* Ba3SrCa2Te6 in C2/m, (11-2) surface, ending in Ba3SrCa2Te6 over Ba3SrCa2Te6: r2SCAN+rVV10 tensile surface stress averaged over directions 0.6 N/m
* RbCu₂VS₄ (rubidium copper vanadium sulfide) in Ama2, Cu_Rb defect: HSE06 transition level above valence band (0/-1) 1.50 eV, transition level below conduction band (0/-1) 0.65 eV